DFT results

Mo3S5Te, I substituting for S (I_{S}) (site 3 of 5) in a sheet, 1 in 15 | LDA (remark: doubtful) | workfunction: 4.1 eV
Ca2Rh2Sb in C2/c, No. 15, (100) slab, 4.8 Å film | optPBE-vdW | workfunction: 3.5 eV